With DFT (r2SCAN), we obtain for C substituting for O (site 1 of 2) in Rh2O3(II)-type diiron trioxide (space group Pbcn) (1 out of 24) (remark: doubtful: the run may have ended in a false, metastable or unconverged electronic or spin state) a net spin magnetization integrated over the cell of 50 μB.